Simulation summary

Task: estimate the DFT (r2SCAN) result for tetragonal Sr$_{2}$Al$_{2}$TiO$_{7}$ (P-42$_{1}$m).
Answer: enthalpy of formation -3.33 eV/atom

Q: What does r2SCAN+rVV10 give for MgGe2Se5 (P21)?
A: The enthalpy of formation is -0.55 eV/atom.

Q: What does DFT (r2SCAN) give for hexagonal Cr$_{2}$Ga$_{2}$C (P6$_{3}$/mmc)?
A: The enthalpy of formation is -0.07 eV/atom.

Q: What does DFT (r2SCAN) give for trigonal CuSi$_{2}$ (P-3m1)?
A: The enthalpy of formation is 0.20 eV/atom.

Task: estimate the r2SCAN+U+rVV10 result for orthorhombic CrSn$_{2}$O$_{6}$ (Pmn2$_{1}$).
Answer: enthalpy of formation -1.99 eV/atom

Q: What does HSE06+D3 give for tetragonal LaCuSiTe$_{4}$ (P4/nbm)?
A: The enthalpy of formation is -0.73 eV/atom.

Task: estimate the r2SCAN+U result for vanadium dioxide(M) (non-spin-polarized).
Answer: enthalpy of formation -2.35 eV/atom
In the lab, V2O4 (alpha, P21/c) shows a formation enthalpy of -1427.2 kJ/mol (298 K).

Q: What does r2SCAN+rVV10 give for triclinic AlO(NO$_{3}$) (P-1)?
A: The enthalpy of formation is -1.45 eV/atom.

Task: estimate the r2SCAN+U result for orthorhombic iron(II,III) oxide (Pmma).
Answer: enthalpy of formation -1.61 eV/atom
Experimentally, Fe3O4 (cubic, Fd-3m) has a formation enthalpy of -1118 kJ/mol, or -1.655 eV/atom.

Q: What does DFT (r2SCAN) give for NdMn2SnSi (I4mm)?
A: The enthalpy of formation is -0.49 eV/atom.

Task: estimate the r2SCAN+U result for triclinic Mn$_{3}$O$_{5}$ (P-1).
Answer: enthalpy of formation -1.91 eV/atom

Q: What does r2SCAN+rVV10 give for hexagonal iron(II) sulfide (P-62m)?
A: The enthalpy of formation is -0.47 eV/atom.
As measured, FeS (phase not stated) has a formation enthalpy of -22.8 kcal/mol (298 K).

Q: What does r2SCAN+U give for orthorhombic Sr$_{3}$Co$_{2}$O$_{6}$ (Cmce)?
A: The enthalpy of formation is -2.28 eV/atom.

Task: estimate the DFT (r2SCAN) result for trigonal TiGe$_{3}$N$_{5}$ (P3m1).
Answer: enthalpy of formation -0.49 eV/atom

Task: estimate the r2SCAN+rVV10 result for BiSnGeO5 (P21).
Answer: enthalpy of formation -1.64 eV/atom

Task: estimate the r2SCAN+U result for rhombohedral NiMn$_{2}$WO$_{6}$ (R3).
Answer: enthalpy of formation -1.96 eV/atom

Task: estimate the DFT (r2SCAN) result for monoclinic Nb$_{5}$Co$_{4}$Ge (C2/m).
Answer: enthalpy of formation -0.18 eV/atom

Task: estimate the DFT (r2SCAN) result for monoclinic Lu$_{2}$Zn$_{2}$O$_{5}$ (C2/m).
Answer: enthalpy of formation -2.74 eV/atom

Task: estimate the r2SCAN+rVV10 result for monoclinic SnIrTeSe$_{6}$ (P2/m).
Answer: enthalpy of formation -0.29 eV/atom

Task: estimate the r2SCAN+rVV10 result for Hg4PoTe3 (I-42m).
Answer: enthalpy of formation -0.12 eV/atom

Task: estimate the DFT (r2SCAN) result for monoclinic Al$_{2}$TaO$_{5}$ (P2$_{1}$/c).
Answer: enthalpy of formation -2.97 eV/atom

Q: What does DFT (r2SCAN) give for trigonal Zr$_{2}$Nb$_{3}$Fe$_{7}$ (P-3m1)?
A: The enthalpy of formation is -0.03 eV/atom.

Task: estimate the r2SCAN+U result for tetragonal BaMoO$_{3}$ (P4/mmm).
Answer: enthalpy of formation -2.62 eV/atom
Measurements on BaMoO3 (Pm-3m) find a formation enthalpy of -1234 kJ/mol.

Task: estimate the r2SCAN+U result for YCoMnF7 (Cc).
Answer: enthalpy of formation -3.36 eV/atom